First-principles data

Formula  System  Method  Distance between the Ir and C atoms of the reacting bond in the first reactant [Å]  Mayer bond order in reactant 1 of the Ir–C bond involved in the reaction  Hirshfeld stockholder charge of the first reactant's iridium atom [e]  d(Al–Cl) of the reacting bond in the second reactant [Å]  Mayer bond order of the second reactant's reacting aluminum–chlorine bond  Charge on the aluminum centre in the second reactant by Hirshfeld partitioning [e]
the gas-phase ligand exchange Ir(cod)Cp + AlCl3 → Ir(cod)Cl + AlCpCl2  cod: 1,5-cyclooctadiene  ωB97X-D3(BJ)  2.19  1.99  0.19  2.07  1.27  0.54